Simulation summary

According to DFT-HSE06, AlGa3N4 [P-43m] (remark: doubtful: it includes the strain energy of another functional's geometry) has a mixing enthalpy with respect to F-43m GaN and F-43m AlN of 0.940 meV/atom.